{"compound": "Y5P4S (100) surface", "space_group": "I4/m, #87", "system": "8.8 Å film", "method": "LDA", "E_vac − EF [eV]": 3.7}